Calculated properties

[DFT (r2SCAN)] Cu in Fm-3m, no. 225, free-standing (110) slab, 4.05 nm thick,, 32-monolayer film, J ∥ [1-10], 300 K (remark: not checked against measurements): Sharvin conductance per unit width with E_F shifted by -0.2 eV = 59.5 G₀/nm, Sharvin conductance per unit width with E_F shifted by -0.1 eV = 59.4 G₀/nm, Sharvin conductance per unit width with E_F shifted by +0.1 eV = 60.9 G₀/nm, Sharvin conductance per unit width with E_F shifted by +0.2 eV = 61.5 G₀/nm
[RPBE on rescaled r2SCAN geometries] RuAl in Pm-3m, free-standing 0.63 nm thick (110) film, 3 atomic layers, 300 K, current along [1-10] (remark: not checked against measurements): ballistic electrical conductance per unit transverse length = 7.24 G₀/nm, Sharvin conductance per unit area = 0.875 ×10¹⁵ S/m², (G_bal/A)/(G_bal/A)_bulk = 0.659, σ/σ_bulk in the constant relaxation time approximation with τ = τ_bulk = 0.506
[PBEsol on rescaled r2SCAN geometries] Ir in Fm-3m, free-standing 1.11 nm thick (111) film, 5 atomic layers, 300 K, current along [10-1] (remark: not checked against measurements): Sharvin conductance per unit width with E_F shifted by -0.2 eV = 27.2 G₀/nm, Sharvin conductance per unit width with E_F shifted by -0.1 eV = 27.9 G₀/nm, Sharvin conductance per unit width with E_F shifted by +0.1 eV = 25.9 G₀/nm, Sharvin conductance per unit width with E_F shifted by +0.2 eV = 24.2 G₀/nm
[RPBE on rescaled r2SCAN geometries] NiAl in Pm-3m, no. 221, free-standing (110) slab, 1.21 nm thick,, 6 atomic layers thick, top surface covered by an ordered hydrogen overlayer at 8.6 atoms nm⁻², T = 300 K, current ∥ [001] (remark: not checked against measurements): ballistic electrical conductance per unit transverse length = 12.4 G₀/nm, Sharvin conductance per unit area = 0.776 ×10¹⁵ S/m², (G_bal/A)/(G_bal/A)_bulk = 0.804, σ/σ_bulk in the constant relaxation time approximation with τ = τ_bulk = 0.610, ballistic conductance ratio G/G_clean (same crystallographic direction) = 0.797
[PBEsol + non-self-consistent spin-orbit coupling on rescaled r2SCAN geometries] Mo in Im-3m, no. 229, free-standing (110) slab, 2.23 nm thick,, 10-monolayer film, J ∥ [001], 300 K (remark: not checked against measurements): ballistic electrical conductance per unit transverse length = 37.3 G₀/nm, Sharvin conductance per unit area = 1.31 ×10¹⁵ S/m², (G_bal/A)/(G_bal/A)_bulk = 1.01, σ/σ_bulk in the constant relaxation time approximation with τ = τ_bulk = 0.876
[RPBE on rescaled r2SCAN geometries] CoSi2 in Fm-3m, no. 225, free-standing (110) slab, 0.75 nm thick,, 4 atomic layers thick, top surface covered by an ordered chlorine overlayer at 5 atoms nm⁻², T = 300 K, current ∥ [1-10] (remark: not checked against measurements): ballistic electrical conductance per unit transverse length = 4.78 G₀/nm, Sharvin conductance per unit area = 0.487 ×10¹⁵ S/m², (G_bal/A)/(G_bal/A)_bulk = 0.622, σ/σ_bulk in the constant relaxation time approximation with τ = τ_bulk = 0.342, ballistic conductance ratio G/G_clean (same crystallographic direction) = 0.667
[RPBE on rescaled r2SCAN geometries] MoP in P-6m2, no. 187, free-standing (0001) slab, 0.48 nm thick,, 3 atomic layers thick, P-terminated top and bottom, current in the [11-20] direction at 300 K (remark: not checked against measurements; a lower magnetic state may have been missed): ballistic electrical conductance per unit transverse length = 7.81 G₀/nm, Sharvin conductance per unit area = 1.26 ×10¹⁵ S/m², (G_bal/A)/(G_bal/A)_bulk = 2.09, σ/σ_bulk in the constant relaxation time approximation with τ = τ_bulk = 1.23